Calculated properties

Calculations on the reaction Ru(dmpd)2* + O* → Ru(CH3C(CH2)CHC(CH2)CH2)(dmpd)* + OH* on Ru(10-15) precovered with 5.9 O per nm² (1.69 nm² cell, dmpd: 2,4-dimethylpentadienyl) with r2SCAN+rVV10//rev-vdW-DF2 (remark: the same calculation in rev-vdW-DF2 missed its lab check on clean surfaces' barriers; the layer rearranges into a higher form than its reference, and a lower one may exist; the search may have missed a lower arrangement of the layer) yield an activation barrier from the separately adsorbed reactants of 1.41 eV.
With r2SCAN meta-GGA, we obtain for an O atom (bonded to 3 Ga; 3.19 Å from the defect) at an O vacancy (charge +2; the missing O was bonded to 3 Ga; nearest metals Ga at 1.7 Å, Ga at 2.1 Å, Ga at 2.8 Å, Ga at 3.1 Å and Ga at 3.6 Å) in amorphous Ga2O3 (remark: not checked against measurements; a learned potential made the glass; includes a lasting rearrangement of the glass; without the cell's charged background, about 0.2 eV higher per unit of positive charge; with the core hole its sign may differ) an initial-state O 1s binding-energy shift (relative to its element's mean in the defect-free film) of 0.08 eV and an initial-state O 1s binding-energy shift (relative to the same atom without the defect) of 0.21 eV.
With RPBE//rev-vdW-DF2, we obtain for the reaction cyclo[CCCCHCHCH]* → CCHCHCHCC* on Si-terminated tetragonal WSi2(112) precovered with 14.5 Si per nm² (1.24 nm² cell) (remark: not checked against measurements; the surface itself rearranges; the layer rearranges into a lower form than its reference; the layer rearranges into a higher form than its reference, and a lower one may exist; the search may have missed a lower arrangement of the layer) a reaction energy (each species adsorbed separately) of 1.25 eV.
Calculations on C on Ge's site next to Si on Ge's site in diamond-cubic Ge [Fd-3m] (at the measured lattice, charge 0, C3v symmetry, local vibrational mode: the 4th highest of 4) with r2SCAN meta-GGA yield a share of the mode's kinetic energy (on a Ge 2.13 Å from the defect's C, the lower in share of 2 such) of 0.03, a share of the mode's kinetic energy (on a Ge 2.14 Å from the defect's C) of 0.03 and an angle of the motion from a ⟨111⟩ direction (for the defect's Si) of 0 degrees.
With PBEsol on r2SCAN geometries, we obtain for K substituting for Ir in IrAl [Pm-3m, cubic] (remark: not checked against measurements) a solution energy (against bulk K and bulk Ir) of 6.09 eV.
Calculations on the transition state of the gas-phase reaction Hf(MeCp)2(CH3)2 + cyclo[NHSiH2NHSiH2] → Hf(NHSiH2NHSiH2CH3)(MeCp)2(CH3) (singlet path; second reactant: a molecular model of a silazane ring of two Si; surface modeled: silicon nitride) with ωB97X-D3(BJ) yield a Si-C distance (forming bond) of 2.38 Å and a Si-C Mayer bond order (forming bond) of 0.41.
With r2SCAN ΔSCF, we obtain for an O atom (neighbours Ga at 1.91 Å (which has 4 O), Zn at 2.01 Å (5 O), Zn at 2.03 Å (4 O), Zn at 2.09 Å (4 O); 3.14 Å from the defect) at an O vacancy holding two H (charge 0; as two H on metals; the missing O was bonded to 2 Ga and 1 Zn; nearest metals Ga at 1.7 Å, Ga at 2.9 Å, Ga at 3.1 Å, Zn at 3.6 Å and Ga at 3.7 Å) in amorphous Ga-Zn mixed oxide with a molar Ga-to-Zn ratio of 1:1 (remark: not checked against measurements; a learned potential made the glass; includes a lasting rearrangement of the glass) a core-level O 1s binding-energy shift (relative to its element's mean in the defect-free film) of 0.54 eV.
Calculations on the gas-phase dissociative electron attachment e⁻ + BMe2(StBu) → BMe2⁻ + StBu with CCSD(T)//ωB97X-D3(BJ) (remark: not checked against measurements) yield a thermochemical threshold energy at 0 K of 4.37 eV.
With r2SCAN meta-GGA, we obtain for a Zn atom (bonded to 5 O; to 4 O without the defect; 3.79 Å from the defect) at an O vacancy (charge 0; the missing O was bonded to 1 Ga and 3 Zn; nearest metals Zn at 1.2 Å, Ga at 1.9 Å, Zn at 2.3 Å, Zn at 2.6 Å and Zn at 3.6 Å) in amorphous oxide with a metal composition of In:Ga:Zn = 2:1:2 (remark: not checked against measurements; a learned potential made the glass; with the core hole its sign may differ) an initial-state Zn 1s binding-energy shift (relative to its element's mean in the defect-free film) of -0.06 eV and an initial-state Zn 1s binding-energy shift (relative to the same atom without the defect) of -0.02 eV.
Calculations on the reaction Mn* + 2 Cl* + CH3SH(g) → Mn vacancy + MnCl(SCH3)(g) + HCl(g) at a top Mn atom (originally bonded to 5 Cl) on MnCl2(10-14) surface (in-plane supercell area: 1.58 nm2) with r2SCAN+rVV10 (remark: this method missed its lab check on which materials etch) yield an overall reaction energy per atom removed of 3.54 eV.
Calculations on an extra Ga atom in low-density amorphous SiO2 (Fermi energy at midgap) with HSE06 on r2SCAN geometries (remark: not checked against measurements; the glass is a bond-switching model) yield a most stable charge state of 1 e.
With transition-state theory on PBEsol, we obtain for a single Sb adatom on Hf(0001) (remark: the same calculation in r2SCAN+rVV10 missed its lab check on barriers; only a scale, as the barrier is under 3 kT) a rate per path of hopping in the easiest direction (25 °C) of 7e+10 s⁻¹, a rate per path of hopping in the easiest direction (100 °C) of 1.3e+11 s⁻¹, a rate per path of hopping in the easiest direction (250 °C) of 2.5e+11 s⁻¹ and a rate per path of hopping in the easiest direction (400 °C) of 3.7e+11 s⁻¹.